{"compound": "Pb2SnBr6", "space_group": "R-3m", "system": "neutral Sn vacancy defect, cell size N_atoms = 36", "method": "DD-RSH-CAM", "computed widest gap near the Fermi level [eV]": 2.636, "computed gap between filled and empty levels [eV]": 2.636}
{"compound": "Pd5Au", "space_group": "C2/m", "system": "(010)-oriented surface, 12.4 Å thick film", "method": "PBEsol", "surface energy [J/m²]": 1.96}